First-principles data

## K3RbCd4Cl12 in #229
HSE06@PBE results
calculated band-gap energy: 3.01 eV